{"compound": "Co3 Ir3 Mn3 Pb2 Si1", "space_group": "Imm2, #44", "method": "r²SCAN", "excess enthalpy over a mechanical mixture of F4̄3m MnIrCoPb and F4̄3m MnIrCoSi [meV/atom]": 6.395, "Poisson's ratio from the Hill-averaged bulk and shear moduli": 0.346, "longitudinal wave velocity of the polycrystalline aggregate [km/s]": 4.378, "transverse acoustic velocity vT in polycrystalline form [km/s]": 2.123, "θD from elastic constants [K]": 291.7}
{"compound": "Ir1 Ta1 Zn2", "space_group": "F4̄3m, #216", "method": "r²SCAN+SOC", "mean atomic volume [Å3/atom]": 15}
{"compound": "ordered Hf₀.₅Ti₁.₅Ga", "space_group": "Pmc2₁, #26", "method": "GGA-PBEsol", "E_f [eV atom⁻¹]": -0.4}
{"compound": "C3 Fe1 La3", "space_group": "Cmcm, #63", "system": "(110)-oriented surface, t_film = 13.4 Å", "method": "SOGGA", "net magnetization [μB/atom]": 0.1}
{"compound": "Mo1 Ta3", "space_group": "P1̄, #2", "system": "neutral missing tantalum atom (v_Ta) (site 3 of 3), tantalum-rich, 32 atoms/cell", "method": "r²SCAN", "energy of formation [eV]": 3.4}
{"compound": "As1 Au1 O4", "space_group": "I4̄, #82", "method": "GGA-PBEsol", "GH [GPa]": 33.07, "Young's modulus E in the Hill approximation [GPa]": 81.73, "elastic tensor component C11 [GPa]": 176.6, "elastic tensor component C12 [GPa]": -34.19, "elastic tensor component C13 [GPa]": 37.33}
{"compound": "SrPdP", "space_group": "P63/mmc", "method": "GGA-PBEsol", "N(E) within ~0.2 eV of EF [states/eV per atom]": 0.600, "GH [GPa]": 34.76, "Young's modulus E in the Hill approximation [GPa]": 91.48, "elastic tensor component C11 [GPa]": 159.2, "elastic tensor component C12 [GPa]": 98.40, "elastic tensor component C13 [GPa]": 41.20}
{"compound": "Cd3 Hg2 O6 Zn1", "space_group": "C2/m, #12", "method": "GGA-PBEsol", "effective mass of electrons [m₀]": 0.67}